[PBE] InGa2As3 in P3m1, neutral Ga-on-As antisite (Ga_As) (next to 1 Ga and 3 In), 24-atom supercell, elemental reference states (remark: doubtful): formation energy E_f = 1.40 eV